Q: What does transition-state theory on HSE06-D3(BJ)//r2SCAN+rVV10 give for MoCl5 adsorbed on a full inhibitor layer of 1,2,4-triazole (bound by triazole + NH2* → C2H2N3* + NH3; 3.4 per nm²), less one molecule per cell, on amorphous Si₃N₄ surface with 4.3 NH₂ nm⁻² and 4.3 NH nm⁻² (1.16 nm² slab cell, gas phase at 10 Pa) (remark: not checked against measurements; one patch of a glass that a learned potential made; the slab has a lower form; with estimated vibrations)?
A: The log10 of the equilibrium fractional coverage by the intact molecule at 400 °C, ignoring reactions is -1.6.

Q: What does ωB97M-V//ωB97X-D3(BJ) give for the gas-phase ion-pair formation e⁻ + Ir(EtCp)(cod) → Ir(cod)⁺ + EtCp⁻ + e⁻ (cod: 1,5-cyclooctadiene) (remark: not checked against measurements)?
A: The minimum energy thermochemically required for the reaction at 0 K is 9.30 eV.

Q: What does PBEsol + Boltzmann transport with a constant relaxation time give for ZrPtGa intermetallic in P6̄2m (crystal structure from r2SCAN) (remark: the same calculation in r2SCAN missed its lab check on Hall coefficients for a constant mean free path; so anisotropic that a polycrystal's value can lie far from the mean; numerically unsure, as it hardly conducts in one direction)?
A: The normal Hall coefficient at 295 K (low field along a, negative for n-type conduction) is 1.91 ×10⁻¹⁰ m³/C, the low-field ordinary Hall coeff. (295 K, B ∥ c, n-type negative) is -21.2 ×10⁻¹⁰ m³/C and the 295 K ordinary Hall coeff. (low field, avg. over directions, − for electrons, + for holes) is -5.81 ×10⁻¹⁰ m³/C.

Task: estimate the ωB97M-V//ωB97X-D3(BJ) result for the gas-phase dissociative electron attachment e⁻ + n-C3F7OCH3 → CH3OCF2CFCF3⁻ + F (parent molecule: heptafluoropropyl methyl ether) (remark: not checked against measurements).
Answer: minimum energy thermochemically required for the reaction at 0 K 2.73 eV

Task: estimate the harmonic transition-state theory on RPBE//rev-vdW-DF2 result for the surface reaction HCl(ads) → Cl(ads) + H(ads) on Al/Ni-terminated NiAl(110).
Answer: decadic logarithm of the forward rate coefficient in s⁻¹ at 200 °C 10.0, decadic logarithm of the forward rate coefficient in s⁻¹ at 300 °C 10.4, decadic logarithm of the forward rate coefficient in s⁻¹ at 400 °C 10.7, lg(k_rev/s⁻¹) at 300 °C, site-normalised, unit coverages 5.1 and log10 of the reactive sticking coefficient at 300 °C -3.6

Task: estimate the rev-vdW-DF2 result for the elementary step *SiF → *F + *Si on Ru(0001) (remark: this method missed its lab check).
Answer: forward barrier Ea,fwd, referenced to the adsorbed reactant 1.72 eV

Q: What does ωB97M-V/SMD//B3LYP-D4 give for the aqueous-phase reaction between H₂O₂ and SiBr(SiH₃)₃ forming HBr and Si(OOH)(SiH₃)₃ (1 M undissociated species in pure water, implicit solvent only) (remark: checked against only a few measurements)?
A: The G(products) − G(reactants) at 25 °C is 40.2 kJ/mol and the electronic reaction energy ΔE is 45.4 kJ/mol.

Q: What does RPBE on r2SCAN+rVV10 geometries give for a single Li adatom on suspended single-layer 1H-MoS₂ in which one vertical S pair is replaced by O (remark: not checked against measurements; assumes that the spin changes freely)?
A: The ΔE‡ for passage through the sheet, relative to the landing site is 5.41 eV.

Q: What does LAK on r2SCAN geometries give for a Zn atom (bonded to 4 O; 3.47 Å from the defect) at interstitial H (charge -1; as H on metal; nearest metals Zn at 1.7 Å, In at 1.8 Å, In at 2.8 Å, Ga at 3.3 Å and Zn at 3.5 Å) in amorphous InGaZnO₄ generated with a cooling rate of 3 K/ps (remark: such values missed their lab check; a learned potential made the glass; usually not the lowest form at this charge)?
A: The ⁶⁷Zn C_Q is 10.4 MHz.

Q: What does ωB97M-V//ωB97X-D3(BJ) give for B(PH₃)⁻(g) → B⁻(g) + PH₃(g) (remark: not checked against measurements)?
A: The dissociation energy D_0 is 0.77 eV.

Task: estimate the RPBE//r2SCAN+rVV10 result for the ligand transfer F* + Hhfac → hfac* + HF, which hands hfac to a top Al atom (originally bonded to 5 F) on amorphous AlF₃ (a-AlF₃) (1.39 nm² surface cell) (remark: not checked against measurements; one site of one small amorphous model).
Answer: ΔE_ads before reaction (negative if bound) -0.37 eV, final-state energy before desorption, relative to the separated reactants 1.11 eV and energy of the separated products relative to the separated reactants, in the most stable surface configuration found 0.28 eV

Q: What does PBEsol ΔSCF on HSE06 geometries give for the mean line of the regular Ge atoms inside the amorphous GeO2 in a stack of model 2 of the GeO₂/Ge(001) interface (remark: one small model of the interface; includes this model's interface dipole)?
A: The Ge 2p binding energy shift relative to the average inside the Ge layer is 2.02 eV.